Calculated properties

Hf1 Se2 Te2 Zr1 [P-3m1]; optB88-vdW; lowest Γ-point phonon frequency excluding acoustic modes (imaginary reported as negative): 12.27 cm^-1
At2 Cd1 [R-3m], at 0.5 GPa; PET-MAD-S 1.6+D3(BJ) (machine-learned potential); lowest Γ-point phonon frequency excluding acoustic modes (imaginary reported as negative): 41.61 cm^-1
CdHgS2 [R3m]; r²SCAN; lowest Γ-point phonon frequency excluding acoustic modes (imaginary reported as negative): 20.32 cm^-1
Al5 N2 P3 [R3m], -1.6% uniaxial strain along [11-20]; PET-OMAD-S (machine-learned potential); lowest Γ-point phonon frequency excluding acoustic modes (imaginary reported as negative): 66.01 cm^-1
F6 Hf1 Rb1 Tl1 [P312]; vdW-DF3-opt2; lowest Γ-point phonon frequency excluding acoustic modes (imaginary reported as negative): -40.69 cm^-1
Br2 I1 La1 [Cmc21]; HSE06+D3(BJ); lowest Γ-point phonon frequency excluding acoustic modes (imaginary reported as negative): 51.18 cm^-1
As2 Cs1 Mg4 P1 [P4/mmm], +2% biaxial strain in the (100) plane, other dimensions held; MACE-MPA-0 (machine-learned potential); lowest Γ-point phonon frequency excluding acoustic modes (imaginary reported as negative): 17.36 cm^-1
S4 Se2 Sn2 Zr1 [P3m1]; HSE06+D3(BJ); lowest Γ-point phonon frequency excluding acoustic modes (imaginary reported as negative): 27.11 cm^-1
Cd1 Hg2 Te5 Zn2 [I-4m2]; r²SCAN; lowest Γ-point phonon frequency excluding acoustic modes (imaginary reported as negative): 20.66 cm^-1
Al3 Ga1 In1 P5 [Imm2]; r²SCAN+D3(BJ)-ATM; lowest Γ-point phonon frequency excluding acoustic modes (imaginary reported as negative): 68.07 cm^-1; orientationally averaged electronic relative permittivity ε_r,∞: 8.106; directionally averaged long-wavelength refractive index: 2.847
Ga1 In1 Te2 [P3m1], -2.4% biaxial strain in the (0001) plane; rVV10; lowest Γ-point phonon frequency excluding acoustic modes (imaginary reported as negative): 17.24 cm^-1
S2 Se4 W3 [P3m1], on the lattice of Pt3S2Se4; rVV10; lowest Γ-point phonon frequency excluding acoustic modes (imaginary reported as negative): 39.10 cm^-1